Simulation summary

When the reaction O-H* + Hf(OtBu)4 → O-Hf(OtBu)3* + tBuOH (Hf(OtBu)4 = tetrakis(tert-butoxo)hafnium) on hydroxylated m-ZrO2(-111) slab carrying 4.5 bridging OH per nm² (cell footprint 1.33 nm², gas pressure set to 10 Pa) is calculated with transition-state theory on HSE06-D3(BJ)//r2SCAN+rVV10 (remark: r2SCAN+rVV10 missed its lab check on sticking probabilities; includes a rearrangement of the surface), the log10 of the net rate per site in s⁻¹ at 150 °C, ignoring competing reactions is 4.1, the log10 of the net rate per site in s⁻¹ at 250 °C, ignoring competing reactions is 4.0, the log10 of the net rate per site in s⁻¹ at 350 °C, ignoring competing reactions is 4.0 and the log10 of the net rate per site in s⁻¹ at 450 °C, ignoring competing reactions is 4.0.
We ran rev-vdW-DF2//r2SCAN+rVV10 on the reaction Hf(NMe2)4 → C8H23HfN4* + H* (by C-H scission; Hf(NMe2)4 = tetrakis(dimethylamido)hafnium) at a full inhibitor layer of acetic acid (bound by AcOH → C2H3O2* + ½ H2; 7.6 per nm²) on Ru (0001), bare (surface cell area 1.57 nm²) (remark: not checked against measurements; a product has no bond to the surface, and might desorb; the inhibitors move aside, over an unknown barrier) and found that its ΔE, separated reactants → adsorbed products is 1.17 eV.
When the gas-phase dissociative ionization e⁻ + MoO(Me-amd) → Mo(Me-amd) + O⁺ + 2 e⁻ (Me-amd: N,N'-dimethylacetamidinato) is calculated with B2GP-PLYP-D3(BJ)//ωB97X-D3(BJ) (remark: not checked against measurements), the minimum energy thermochemically required for the reaction at 0 K is 21.04 eV.
We ran r2SCAN+rVV10 on tBuNH2 adsorbed on amorphous HfO2 with 6.7 OH per nm² (coverage 0.84 per nm², intact) (remark: one small patch, and a learned potential made the glass) and found that its net QTAIM charge of the adsorbate is 0.06 e and its vacuum level shift ΔE_vac due to adsorption is -0.38 eV.
We ran r2SCAN+rVV10 on the etch step *MoF3 + *F → MoF4(g) (the Mo is an adatom, and takes F from the terrace) on Mo(110) with 8.0×10¹⁴ cm⁻² F adsorbed on the terrace (1.12 nm² supercell) (remark: not checked against measurements) and found that its E_act is 0.34 eV and its activation energy of the reverse reaction, measured from the adsorbed products is 0.58 eV.
When the reaction N-H* + MoO2Br2 → N-MoO2Br* + HBr at a full inhibitor layer of acetic acid (bound by AcOH + NH2* → C2H3O2* + NH3; 4.3 per nm²), less one molecule per cell, on amorphous Si3N4, surface groups: 4.3 NH2/nm² + 4.3 NH/nm² (cell footprint 1.16 nm², gas pressure set to 10 Pa) is calculated with transition-state theory on HSE06-D3(BJ)//r2SCAN+rVV10 (remark: not checked against measurements; its edge-sharing tetrahedra may be unusually reactive; one patch of a glass that a learned potential made; the slab has a lower form; with estimated vibrations), the log10 of the net rate per site in s⁻¹ at 250 °C, ignoring competing reactions is 0.5, the log10 of the net rate per site in s⁻¹ at 400 °C, ignoring competing reactions is 0.7 and the log10 of the net rate per site in s⁻¹ at 550 °C, ignoring competing reactions is 0.5.
When the C_Al–N_O center in α-aluminum(III) oxide (R-3c) (charge +1, spin 1/2, about C1 symmetry, nucleus: N with 1 C at 1.33 Å and 2 Al at 2.05 to 2.13 Å, part of the defect and with the most spin) is calculated with HSE06 (remark: this charge is never the stable one), the ¹⁴N A-tensor eigenvalue of smallest magnitude is -2.17 MHz, the intermediate-magnitude principal value of the ¹⁴N hyperfine tensor is -3.36 MHz, the A(¹⁴N) principal value (largest in magnitude) is 94.1 MHz and the core contribution to A_iso(¹⁴N) is -31.9 MHz.
We ran HISS on regular aluminum-oxygen bond near the interface of amorphous Al2O3 on amorphous InGaZn4O7 (2.9 Å into the amorphous Al2O3 from interface 1, total charge 0, reaction: Al-O + H2 → Al-H + H-O) (remark: one path at one site in one model; not checked against measurements) and found that its E_TS − E_FS is 0.18 eV.
When an O atom (bonded to 2 Ga; 3.40 Å from the defect) at interstitial H (charge -1; as a hydroxyl; nearest metals Ga at 2.3 Å, Zn at 2.3 Å, In at 2.6 Å, Ga at 2.8 Å and Ga at 3.0 Å) in amorphous oxide with a metal composition of In:Ga:Zn = 1:2:1 is calculated with r²SCAN (remark: such values missed their lab check; a learned potential made the glass; it may ionize in a larger cell; metals trap two of the electrons, and in HSE06 such forms are almost never as stable as charge +1), the NQCC C_Q for ¹⁷O is -5.58 MHz and the η_Q is 0.74.
We ran ωB97X-D3(BJ) on the vapor-phase conversion of NbF5 and BCl3 into NbClF4 and BCl2F by exchange of ligands and found that its entropy of activation at 298 K and 1 bar (singlet pathway, from separated reactants) is -163.5 J/(mol K) and its vibrational zero-point component of Δ‡H on the singlet PES referenced to the separated reactants is 1.4 kJ/mol.
We ran r2SCAN-D4//ωB97X-D3(BJ) on the process HfOBr2(g) + e⁻ → HfOBr(g) + Br⁺(g) + 2e⁻ (remark: not checked against measurements) and found that its minimum energy thermochemically required for the reaction at 0 K is 16.17 eV.
We ran r2SCAN-D4//ωB97X-D3(BJ) on cleavage of the GaF(OH)–OH bond in gas-phase GaF(OH)2 (remark: not checked against measurements) and found that its 0 K bond dissociation energy is 4.11 eV.